half-Heusler HfIrSb, Y_Hf defect, 1/16 substitution
functional: HSE06
remark: doubtful: it includes the strain energy of another functional's geometry
substitution energy: 0.54 eV

ZrNi₈ (space group I4/mmm, tetragonal)
functional: N12
remark: doubtful: it includes the strain energy of another functional's geometry
formation energy from the elements: -0.18 eV per atom

HgZn₄S₃Se₂ (space group Imm2, orthorhombic)
functional: MS0
electron effective mass: 0.14 m0

Pt₂Si (space group P31m, trigonal), Au_Pt defect (11-fold site), 1/18 substitution
functional: PBEsol
unit-cell parameter a: 6.468 angstrom
unit-cell parameter c: 3.580 angstrom
average distance from the impurity site to the 11 nearest atoms: 2.813 angstrom
relative change in volume per atom: 0.584 %

Ta4Mn5Al (space group P4/mmm), neutral Al vacancy, 40-atom cell, from the pure elements
functional: SevenNet-l3i5 (machine-learned potential)
E_form: 2.97 eV

Te2Se (space group P63mc), sheet, 1 layer
functional: r2SCAN+D3(BJ)
nearest-neighbor distance averaged over all atoms: 2.886 angstrom
out-of-plane distance between the outermost atoms: 3.446 angstrom
unit-cell parameter a: 4.068 angstrom

ordered BaIn₂.₅Al₁.₅ (space group C222, orthorhombic), Sn_Al defect (5-fold site), 1/9 substitution
functional: optB88-vdW
remark: doubtful: it includes the strain energy of another functional's geometry
substitution energy: 0.17 eV

Ni8Sb (space group I4/mmm), (001) surface, 3.6 Å film
functional: r2SCAN+rVV10
workfunction: 4.78 eV

Po3Se (space group Im-3m)
functional: PET-MAD-S 1.6 (machine-learned potential)
volume: 33.3 Å³ per atom

ordered CdSe₀.₃₇₅Te₀.₆₂₅ (space group Cm, monoclinic), As_Te defect (site 2 of 3), 1/10 substitution
functional: HSE06
calculated widest band gap in the vicinity of the Fermi level: 1.145 eV
calculated electronic gap between occupied and empty levels: 0.000 eV

Zr₄Ag (space group I4/m, tetragonal), (101) face, slab thickness = 10.7 Å
functional: r2SCAN
calculated E_gap: 0.00 eV

gamma-TiAl, Rh_Ti defect, 1/16 substitution
functional: PBEsol+DMFT
highest long-lived on-site d-electron moment in the paramagnetic (PM) phase: 0.445 μ_B
highest instantaneous on-site magnetic moment of the d electrons: 1.680 μ_B

lizardite (Mg₃H₄Si₂O₉) (space group P31m, trigonal), two-dimensional structure, 2 monolayers
functional: HSE06+D3
out-of-plane distance between the outermost atoms: 12.68 angstrom
average interlayer distance d: 7.421 angstrom

RaAg2SnS4 (space group I222), (010) surface, 14.5 Å film
functional: HSE12s
calculated E_gap: 2.19 eV

Mg₃Zn₃S₄Se₂ (space group P3m1, trigonal)
functional: PBEsol
C13: 41.43 GPa
C33: 109.3 GPa
C44: 15.68 GPa
ν (Hill average): 0.348

SbS2, Bi substituting for S (next to 1 Sb) in a sheet, 1 in 20
functional: LDA
remark: doubtful: it includes the strain energy of another functional's geometry
substitution energy: 2.60 eV

InGa₃N₂Sb₂ (space group Cm, monoclinic)
functional: PBEsol
remark: without LO-TO splitting
highest Γ-point phonon frequency: 540 1/cm

CaGa₂O₄ (space group Fd-3m, cubic), Na_Ca defect, 1/4 substitution
functional: optB86b-vdW
cell spin magnetic moment: 0.999 μ_B
max. atomic spin moment m_s: 0.167 μ_B

Y₄PdZn₂Al (space group R-3m, rhombohedral), (10-10) face, slab thickness = 7.2 Å
functional: LDA
remark: doubtful: it includes the strain energy of another functional's geometry
specific surface energy: 1.55 J m-2

BaMg₅Pt₂ (space group Immm, orthorhombic), (010) face, slab thickness = 12.2 Å
functional: PBEsol
workfunction: 3.18 eV

Cs₂AgGaCl₆ (space group Fm-3m, cubic), (110) face, slab thickness = 14.3 Å
functional: HSE06
calculated smallest direct gap: 2.940 eV

La₃Al₃Ga (space group Imm2, orthorhombic)
functional: PET-MAD-S 1.6 (machine-learned potential)
remark: doubtful: it relaxed to a cell whose proportions differ from the given one's by over 8%
volume: 26.8 Å³ per atom

Ru₂FeAl (space group R-3m, rhombohedral), Co_Fe defect, 1/8 substitution
functional: PBEsol
N(E) within ~0.4 eV of E_F: 0.787 states/eV per atom
DOS spin polarization near E_F: 7.58 %
cell spin magnetic moment: 2.679 μ_B
max. atomic spin moment m_s: 2.738 μ_B

TiNbC (space group R3m, rhombohedral)
functional: rev-vdW-DF2
N(E) within ~0.4 eV of E_F: 0.733 states/eV per atom